DFT results

## rhombohedral LiNbO₃ (R3c), LiNbO3-type structure, in shear on (0001) along [1-100], other stresses relaxed
DFT-r2SCAN results
lowest vibrational frequency of a small supercell strained 14% in shear (rigid translations removed, imaginary shown as negative): 3.27 THz

## Hf(NEtMe)4 adsorbed on β-Si3N4(0001) with 6.0 NH2 and 6.0 NH per nm², coverage 0.67 per nm², intact
ωB97M-V//r²SCAN+rVV10 results
remark: not checked against measurements
E_slab+ads − E_slab − E_ads,free: -0.98 eV

## LuAgPb (P-62m), r2SCAN structure
r²SCAN + Boltzmann transport with a constant relaxation time results
remark: this method missed its lab check on Hall coefficients for a constant mean free path; so anisotropic that a polycrystal's value can lie far from the mean
ordinary low-field Hall coefficient R_H for B ∥ a at 295 K (negative for electrons): -24.3 ×10⁻¹⁰ m³/C
R_H (ordinary, B → 0, B ∥ c, T = 295 K, negative if electron-like): 195 ×10⁻¹⁰ m³/C
direction-averaged ordinary low-field Hall coefficient R_H at 295 K (negative for electrons): 48.9 ×10⁻¹⁰ m³/C

## OH-terminated α-cristobalite SiO₂(101) bearing 4.9 single Si–OH groups per square nanometer, O atom (in C2H6AlO3; bonded to H and O; donating an H bond to O) of the adsorbed product of the step O-AlMe2* + O3 → O-AlMe(CH2-OOOH)* (earlier: AlMe3 monomer binds at O-H and loses Me as CH4), coverage 0.61 per nm²
PBEsol ΔSCF on r²SCAN+rVV10 geometries results
remark: not checked against measurements; the product may have lower forms; less sure, as electrons probably drifted into a level that the hole pulls down
O 1s core-electron binding energy shift (ΔCEBE) relative to O bound to O in an isolated O₃ molecule: -2.89 eV

## Ti3B4 (Immm), r2SCAN structure, axes a < b < c
DFT-r2SCAN results
ballistic conductance per unit area across the (001) plane: 0.405 ×10¹⁵ S/m²
ballistic conductance per unit area across the (100) plane: 0.722 ×10¹⁵ S/m²
ballistic conductance per unit area across the (010) plane: 0.418 ×10¹⁵ S/m²
ballistic conductance per unit area across the (110) plane: 0.616 ×10¹⁵ S/m²
ballistic conductance per unit area across the (101) plane: 0.712 ×10¹⁵ S/m²
ballistic conductance per unit area across the (011) plane: 0.421 ×10¹⁵ S/m²

## O-deficient, Cr-doped monoclinic HfO₂ (P21/c), 18.8% of cation sites holding Cr and 4.69% of O sites empty for charge neutrality, stress-free, one quasi-random Hf26Cr6O61 cell
r²SCAN+rVV10 results
remark: not checked against measurements
orientationally averaged ε_∞: 4.70

## clean Ru(0001), reaction WCl5 → WCl3* + Cl* + Cl* (in which further bonds part too), 1.01 nm² cell
RPBE//r²SCAN+rVV10 results
remark: r2SCAN+rVV10 missed its lab check on barriers
E_TS − E_IS, with the adsorbed state as initial state (IS): 0.15 eV
transition-state energy relative to the separated reactants: -2.31 eV

## oxygen vacancy in amorphous Ga₂O₃, 180-atom sample no. 8
DFT-r2SCAN results
remark: a learned potential made the glass; not checked against measurements
E_mean over all locally relaxed O sites − E_min (lowest found), charge state +2: 1.68 eV
standard deviation of the site-resolved energy over all O sites for q = +2, each only locally relaxed: 0.70 eV

## clean Mo(110), reaction MoOCl4 → MoOCl3* + Cl* at a full inhibitor layer of trimethoxy(propyl)silane (bound by Si(nPr)(OMe)3 → SiC5H13O2* + CH2O* + ½ H2; 2.0 per nm²), less one molecule per cell,, 1.54 nm² cell
optB88-vdW//r²SCAN+rVV10 results
remark: not checked against measurements
ΔE_rxn (separated reactants → adsorbed products): -6.89 eV

## gaseous Si(tBu)F3, name: (tert-butyl)trifluorosilane
ωB97X-D3(BJ) results
Si–C distance (center to ligand): 1.846 Å
Si–F distance (center to ligand): 1.587 Å
C–Si–F interatomic angle: 112 °
θ(F–Si–F): 107 °

## alpha-Al2O3 (R-3c), interstitial O, charge +1, spin 1/2, about C1 symmetry, nucleus: O with 1 O at 1.33 Å and 3 Al at 1.90 to 2.08 Å, 1.33 Å from the atom with the most spin
DD-PBE0 on HSE06 geometries results
Fermi contact hyperfine coupling a_iso of ¹⁷O: -21.1 MHz
A_dip(¹⁷O) (A∥ = A_iso + 2A_dip): -37.0 MHz
¹⁷O C_Q: -15.4 MHz
spin-up minus spin-down electron count in the atom's Voronoi cell: 0.176 electrons

## dissociative electron ionisation of isolated Fe(C₄H₆)(CO)₂ (products: Fe(C₄H₆)(CO), CO⁺, 2 e⁻), ligand: butadiene
ωB97M-V//ωB97X-D3(BJ) results
remark: not checked against measurements; a ground state's spin is unsure; spin-contaminated
0 K thermochemical limit for the reaction: 15.28 eV

## β-ZrF₄(100) plus one ZrF₄ formula unit, reaction Zr(NH3)* + NH3(g) → Zr(NH3)2* at the added Zr atom (originally bonded to 6 F), 1.54 nm² cell
HSE06-D3(BJ)//r²SCAN+rVV10 results
remark: not checked against measurements
ΔE of ligand uptake: -1.42 eV

## H-passivated Si₀.₇₅Ge₀.₂₅(001)-(2×1) strained to the Si lattice constant (−1.0%), reaction GeH4(g) + H* → GeH3* + H2(g) (exchange with a surface group; the molecule's Ge atom gives one of its own H atoms to the leaving group, and takes the surface's) at a surface Si atom, 2.36 nm² cell
r²SCAN+rVV10 results
remark: not checked against measurements; a higher saddle may lie on the way; one random arrangement of the alloy; other bonds change too
surface reaction barrier from the adsorbed reactant, E_act: 2.08 eV
transition-state energy relative to the separated reactants: 1.89 eV
backward barrier from the adsorbed products: 2.22 eV
overall energy barrier including desorption (largest rise from any state to a later one): 2.08 eV

## AlH(CH3)Br adsorbed on Al/Sc-terminated Al3Sc(111)
rev-vdW-DF2 results
remark: this method missed its lab check on binding energies; some starts fell apart, so it may be short-lived
harmonic ΔG_ads at 200 °C, 10 Pa: -0.48 eV
harmonic ΔG_ads at 300 °C, 10 Pa: -0.22 eV
harmonic ΔG_ads at 400 °C, 10 Pa: 0.04 eV

## a free-standing (001) film of 12 cation layers cut from polar orthorhombic (Pca21) HfO2, polar axis c, with 1 × (OH⁻ added on the positive face and H⁺ added on the negative face) per 26 Å² cell
r²SCAN on r²SCAN+rVV10 geometries results
remark: not checked against measurements; sensitive to the arrangement of H
vacuum level step across the film (positive-polarization side minus negative-polarization side): 0.63 eV

## the reaction RhCp(CO)2* + O* → Rh(CO)2* + cyclo[CH(O)CHCHCHCH]* on Rh(111) precovered with 10.2 O per nm², 1.57 nm² cell
harmonic transition-state theory on RPBE//rev-vdW-DF2 results
remark: the barrier may be far too high, as the path may not begin at the reactant's lowest pose; the layer rearranges into a higher form than its reference, and a lower one may exist; the barrier may be too low, as DFT didn't follow the whole path; only an estimate, as no saddle converged; may be too fast, as any rise to the separated fragments isn't counted
common logarithm of the rate constant of the forward reaction in s⁻¹ per site, at 200 °C and unit coverages: -14.8
common logarithm of the rate constant of the forward reaction in s⁻¹ per site, at 300 °C and unit coverages: -9.7
common logarithm of the rate constant of the forward reaction in s⁻¹ per site, at 400 °C and unit coverages: -6.2

## MeCN adsorbed on bare Cu(111), coverage 1.14 per nm², intact
r²SCAN+rVV10 results
E_def,surf: 0.07 eV
deformation energy of the adsorbate: 0.03 eV
E_int between the deformed adsorbate and surface: -0.72 eV
nonlocal dispersion contribution to the adsorption energy: -0.23 eV
adsorption-induced change in zero-point energy: 0.02 eV
highest harmonic vibrational frequency of the adsorbate: 3120 cm-1

## gaseous ZnMe(OSiH3)⁺, doublet, cation of: methyl(siloxo)zinc
ωB97X-D3(BJ) results
stockholder (Hirshfeld) charge on Zn: 0.69 e
Hirshfeld fragment charge of the CH3 ligand: -0.06 e
Hirshfeld charge on the siloxo ligand: 0.38 e
Hirshfeld spin on Zn: 0.02
Hirshfeld-partitioned spin population of the methyl fragment: 0.00
Hirshfeld spin population on the siloxo ligand: 0.98

## amorphous In-Ga-Zn-O (In:Ga:Zn = 4:2:3), H atom (neighbours Zn at 1.62 Å (which has 3 O), In at 2.01 Å (5 O); nearest O at 2.65 and 2.70 Å) at an O vacancy holding one H (charge +1; as H on metal; the missing O was bonded to 3 In and 1 Zn; nearest metals In at 1.9 Å, Zn at 2.0 Å, In at 2.5 Å, In at 3.1 Å and Zn at 3.5 Å)
HSE06 on r²SCAN geometries results
remark: such values missed their lab check, which had only other elements; a learned potential made the glass
²H quadrupole coupling constant C_Q: 0.077 MHz
quadrupolar asymmetry: 0.13

## pair of neutral Rh and In atoms in vacuum, lowest electronic state found
scalar-relativistic r²SCAN results
energy of the next electron configuration found above the lowest at 1.1 Å separation: 0.41 eV
energy of the next electron configuration found above the lowest at 1.2 Å separation: 0.12 eV
energy of the next electron configuration found above the lowest at 1.3 Å separation: 0.50 eV
energy of the next electron configuration found above the lowest at 1.4 Å separation: 0.86 eV
energy of the next electron configuration found above the lowest at 1.5 Å separation: 0.82 eV
energy of the next electron configuration found above the lowest at 1.6 Å separation: 0.84 eV

## vanadium on W's site in free-standing monolayer WSSe (Janus 2H)
r²SCAN+rVV10 results
remark: not checked against measurements
formation energy in the neutral charge state with bulk bcc V and bcc W as references: -0.18 eV

## amorphous In-Zn oxide (In:Zn = 5:1), In atom (bonded to 6 O; 3.76 Å from the defect) at interstitial H (charge -1; as a hydroxyl; nearest metals Zn at 2.1 Å, In at 2.5 Å, In at 2.5 Å, In at 2.6 Å and In at 3.2 Å)
DFT-r2SCAN results
remark: such values missed their lab check, which had only other elements; a learned potential made the glass; it may ionize in a larger cell; metals trap two of the electrons, and in HSE06 such forms are almost never as stable as charge +1
quadrupole coupling constant C_Q of ¹¹⁵In: -189 MHz
quadrupolar asymmetry: 0.36

## first transition state in the aqueous cleavage of the Si-O bond of Si(OH)3-OGe(OH)3 (a cluster model of SiGe's oxide) by HF2⁻, 3 further explicit waters, etchant at 1 mol/L, associative path; at this point: Si-F forms and H transfer
ωB97M-V/SMD//B3LYP-D4 results
Si–O(leaving group) Wiberg bond index: 0.71
IAO charge on the central Si atom: 1.91 e
IAO charge q(O) of the leaving atom: -0.98 e
Wiberg bond index of the forming Si–F bond: 0.22